Computed values

Co4ScZn (F-43m, cubic), Mg incorporated on the Zn sublattice (MgZn), site fraction 1/4; DFT-PBEsol; density of states within about 0.4 eV of the Fermi level: 1.156 states/eV per atom; spin polarisation near the Fermi level: -53.07 %; net spin moment of the cell: 17.18 μB; largest spin moment on one atom: 1.225 μB